DFT results

Formula  Symmetry  Functional  Result
Li5Ru2Al4  R-3m  GGA-PBE  mean atomic volume 14.5 Å³ per atom
CaZnBeN2  P3m1  r²SCAN  mean atomic volume 11.0 Å³ per atom
KRhAs  P4/nmm  r²SCAN  lowest principal value of ρe-ph at 300 K from the r2SCAN functional 27.72 μΩ cm; maximum-to-minimum directional resistivity ratio from the r²SCAN functional 13.53; electrical resistivity due to phonon scattering at 77 K, calculated with Ziman's formula and the r2SCAN functional 6.88 μΩ cm; phonon-limited temperature coefficient of resistivity α (r2SCAN, 300 K) 0.357 % per K; electron transport lifetime τtr at 300 K (Drude model, r2SCAN) 14.5 fs; unscreened plasma frequency ωp from the r²SCAN functional 2.90 eV
KSn3SbTe5  R-3m  HSE  calculated lowest direct bandgap 0.38 eV
LaTi2O5F  Pnma  r²SCAN  mass density 4.98 g/cc; energy above the convex hull of competing phases 7 meV atom⁻¹; cohesive energy per atom 6.78 eV/atom
LiLu2O2N  P-3m1  r²SCAN  mean atomic volume 12.1 Å³ per atom
rubidium trifluorocadmate  Cmmm  r²SCAN  magnetic moment 0.00 μB per atom
KNaBi2S4  C2/m  r²SCAN  mean atomic volume 25.7 Å³ per atom
Hf2CoIrBi2  I-42d  r2SCAN+rVV10  magnetic moment 0.00 μB per atom
silver metaantimonate  Fd-3m  r2SCAN+rVV10  magnetic moment 0.00 μB per atom
Ca2Pt2Cd  Immm  r2SCAN+rVV10  formation energy per atom -0.86 eV/atom
CaMgHg2  Fm-3m  r²SCAN  mass density 8.27 g/cc; energy above the convex hull of competing phases -23 meV atom⁻¹; cohesive energy per atom 1.64 eV/atom; DOS at EF 0.47 per eV per atom
MgIn2Te4  I-4  HSE  calculated VBM–CBM gap 2.01 eV
ThCr2Si2-type BaZn2P2  -  r²SCAN  ε_inf 10.63; lowest optical phonon frequency at Γ 66 cm-1; wavenumber of the highest vibrational mode at the Brillouin zone center with TO–LO splitting 311 cm-1
YSbS  P4/nmm  r²SCAN  calculated VBM–CBM gap 0.00 eV
RbTa2S4  Pmm2  r²SCAN  magnetic moment 0.00 μB per atom